Calculated properties

| Compound | Space group | Functional | Result |
|---|---|---|---|
| La10Ge3P3 | P-62m, hexagonal | DFT (r2SCAN) | Ge 4p electron count per atom (filled states) 3.0; centre of gravity of the occupied Ge 4p states with respect to the Fermi energy -1.68 eV; P 3p electron count per atom (filled states) 3.7; centre of gravity of the occupied P 3p states with respect to the Fermi energy -2.80 eV |
| BaLa3Mn4O10 | Cc | r²SCAN+U | Mn 3d electron count per atom (filled states) 5.1; occupied Mn 3d band center relative to the valence band maximum -3.65 eV; O 2p electron count per atom (filled states) 5.0; occupied O 2p band center relative to the valence band maximum -3.95 eV |
| Cs3AuHF | P21/m, monoclinic | r²SCAN+rVV10 | F 2p electron count per atom (filled states) 5.8; occupied F 2p band center relative to the valence band maximum -2.86 eV |
| Ba2RhIrGa6 | C2/m | DFT (r2SCAN) | Ba 5p electron count per atom (filled states) 5.9; centre of gravity of the occupied Ba 5p states with respect to the Fermi energy -13.99 eV; Rh 4d electron count per atom (filled states) 8.4; centre of gravity of the occupied Rh 4d states with respect to the Fermi energy -3.03 eV; Ir 5d electron count per atom (filled states) 8.1; centre of gravity of the occupied Ir 5d states with respect to the Fermi energy -3.21 eV |
| SrZn2Al6 | P4/mmm, tetragonal | DFT (r2SCAN) | Zn 3d electron count per atom (filled states) 9.9; centre of gravity of the occupied Zn 3d states with respect to the Fermi energy -7.72 eV; Al 3p electron count per atom (filled states) 2.3; centre of gravity of the occupied Al 3p states with respect to the Fermi energy -3.89 eV |
| K2PoCl8 | C2/m, monoclinic | r²SCAN+rVV10 | K 3p electron count per atom (filled states) 6.0; occupied K 3p band center relative to the valence band maximum -11.53 eV; Po 6p electron count per atom (filled states) 2.4; Cl 3p electron count per atom (filled states) 5.4; occupied Cl 3p band center relative to the valence band maximum -1.47 eV |
| TaNi12Ge3 | P4/mmm, tetragonal | DFT (r2SCAN) | Ge 4p electron count per atom (filled states) 3.1; centre of gravity of the occupied Ge 4p states with respect to the Fermi energy -5.10 eV |
| RhPtIn4 | P4/mmm, tetragonal | DFT (r2SCAN) | Rh 4d electron count per atom (filled states) 8.5; centre of gravity of the occupied Rh 4d states with respect to the Fermi energy -2.24 eV; Pt 5d electron count per atom (filled states) 9.1; centre of gravity of the occupied Pt 5d states with respect to the Fermi energy -3.46 eV; In 5s electron count per atom (filled states) 1.1; centre of gravity of the occupied In 5s states with respect to the Fermi energy -5.89 eV |
| LaYRu4 | R3m, rhombohedral | DFT (r2SCAN) | Ru 4d electron count per atom (filled states) 7.2; centre of gravity of the occupied Ru 4d states with respect to the Fermi energy -2.21 eV |
| ZrPdZn2 | Pmmn, orthorhombic | DFT (r2SCAN) | Zr 4d electron count per atom (filled states) 3.7; centre of gravity of the occupied Zr 4d states with respect to the Fermi energy -2.54 eV; Pd 4d electron count per atom (filled states) 9.3; centre of gravity of the occupied Pd 4d states with respect to the Fermi energy -3.72 eV; Zn 3d electron count per atom (filled states) 9.9; centre of gravity of the occupied Zn 3d states with respect to the Fermi energy -7.81 eV |
| V2Ni4Pt3 | P-1, triclinic | DFT (r2SCAN) | V 3d electron count per atom (filled states) 3.9; centre of gravity of the occupied V 3d states with respect to the Fermi energy -2.41 eV; Ni 3d electron count per atom (filled states) 8.8; centre of gravity of the occupied Ni 3d states with respect to the Fermi energy -1.89 eV; Pt 5d electron count per atom (filled states) 8.9; centre of gravity of the occupied Pt 5d states with respect to the Fermi energy -4.30 eV |
| La6FeNiIn2 | I4mm, tetragonal | DFT (r2SCAN) | Ni 3d electron count per atom (filled states) 8.8; centre of gravity of the occupied Ni 3d states with respect to the Fermi energy -2.96 eV; In 5s electron count per atom (filled states) 1.3; centre of gravity of the occupied In 5s states with respect to the Fermi energy -4.81 eV; In 5p electron count per atom (filled states) 2.4; centre of gravity of the occupied In 5p states with respect to the Fermi energy -0.79 eV |
| Ta2MnCo3 | R-3m, rhombohedral | DFT (r2SCAN) | Ta 5d electron count per atom (filled states) 4.1; centre of gravity of the occupied Ta 5d states with respect to the Fermi energy -2.76 eV; Mn 3d electron count per atom (filled states) 5.8; centre of gravity of the occupied Mn 3d states with respect to the Fermi energy -2.63 eV; Co 3d electron count per atom (filled states) 7.8; centre of gravity of the occupied Co 3d states with respect to the Fermi energy -2.34 eV |
| HgGe2S2 | R-3m, rhombohedral | r²SCAN+rVV10 | Hg 5d electron count per atom (filled states) 10; occupied Hg 5d band center relative to the valence band maximum -6.05 eV; Ge 4s electron count per atom (filled states) 1.6; occupied Ge 4s band center relative to the valence band maximum -8.68 eV; Ge 4p electron count per atom (filled states) 2.2; S 3p electron count per atom (filled states) 4.4 |
| Nb5As3 | Pnma | DFT (r2SCAN) | Nb 4d electron count per atom (filled states) 4.4; centre of gravity of the occupied Nb 4d states with respect to the Fermi energy -2.86 eV; As 4s electron count per atom (filled states) 1.4; centre of gravity of the occupied As 4s states with respect to the Fermi energy -12.58 eV; As 4p electron count per atom (filled states) 3.5; centre of gravity of the occupied As 4p states with respect to the Fermi energy -4.84 eV |
| Mo2Rh2Pt | C2/c, monoclinic | DFT (r2SCAN) | Mo 4d electron count per atom (filled states) 5.1; centre of gravity of the occupied Mo 4d states with respect to the Fermi energy -2.85 eV; Rh 4d electron count per atom (filled states) 8.2; centre of gravity of the occupied Rh 4d states with respect to the Fermi energy -3.18 eV; Pt 5d electron count per atom (filled states) 8.8; centre of gravity of the occupied Pt 5d states with respect to the Fermi energy -4.27 eV |
| Au6GaGe | P-1, triclinic | DFT (r2SCAN) | Ge 4s electron count per atom (filled states) 1.8; centre of gravity of the occupied Ge 4s states with respect to the Fermi energy -7.87 eV; Ge 4p electron count per atom (filled states) 2.6; centre of gravity of the occupied Ge 4p states with respect to the Fermi energy -4.18 eV |
| Ba7AuSb2O2 | I4/mmm, tetragonal | r²SCAN+rVV10 | Sb 5p electron count per atom (filled states) 4.8; centre of gravity of the occupied Sb 5p states with respect to the Fermi energy -2.05 eV; O 2p electron count per atom (filled states) 5.3; centre of gravity of the occupied O 2p states with respect to the Fermi energy -4.03 eV |
| BaNiPaSe4 | P21/m, monoclinic | r²SCAN+rVV10 | Ba 5p electron count per atom (filled states) 6.0; centre of gravity of the occupied Ba 5p states with respect to the Fermi energy -13.60 eV; Ni 3d electron count per atom (filled states) 8.8; centre of gravity of the occupied Ni 3d states with respect to the Fermi energy -1.61 eV; Pa 6d electron count per atom (filled states) 2.8; Pa 5f electron count per atom (filled states) 1.7 |
| Ni2ZnGa2 | P-3m1, trigonal | DFT (r2SCAN) | Ni 3d electron count per atom (filled states) 8.9; centre of gravity of the occupied Ni 3d states with respect to the Fermi energy -1.93 eV; Zn 3d electron count per atom (filled states) 9.9; centre of gravity of the occupied Zn 3d states with respect to the Fermi energy -7.33 eV; Ga 4s electron count per atom (filled states) 1.2; centre of gravity of the occupied Ga 4s states with respect to the Fermi energy -6.90 eV |
| Cu2SiO3 | Cmc21, orthorhombic | DFT (r2SCAN) | Cu 3d electron count per atom (filled states) 9.7; occupied Cu 3d band center relative to the valence band maximum -1.68 eV; Si 3p electron count per atom (filled states) 0.9; occupied Si 3p band center relative to the valence band maximum -7.08 eV; O 2p electron count per atom (filled states) 5.2; occupied O 2p band center relative to the valence band maximum -5.58 eV |
| Na2Re3S6 | C2/c | DFT (r2SCAN) | Re 5d electron count per atom (filled states) 5.5; occupied Re 5d band center relative to the valence band maximum -3.40 eV; S 3p electron count per atom (filled states) 4.6; occupied S 3p band center relative to the valence band maximum -3.32 eV |
| ZrTaCr | Imma, orthorhombic | DFT (r2SCAN) | Zr 4d electron count per atom (filled states) 3.0; centre of gravity of the occupied Zr 4d states with respect to the Fermi energy -1.36 eV; Ta 5d electron count per atom (filled states) 4.1; centre of gravity of the occupied Ta 5d states with respect to the Fermi energy -1.68 eV; Cr 3d electron count per atom (filled states) 5.0; centre of gravity of the occupied Cr 3d states with respect to the Fermi energy -1.84 eV |
| Ba2YPt4Sn3 | P-4m2 | DFT (r2SCAN) | Ba 5p electron count per atom (filled states) 6.0; centre of gravity of the occupied Ba 5p states with respect to the Fermi energy -13.54 eV; Y 4d electron count per atom (filled states) 2.1; centre of gravity of the occupied Y 4d states with respect to the Fermi energy -2.77 eV; Pt 5d electron count per atom (filled states) 9.2; centre of gravity of the occupied Pt 5d states with respect to the Fermi energy -3.25 eV |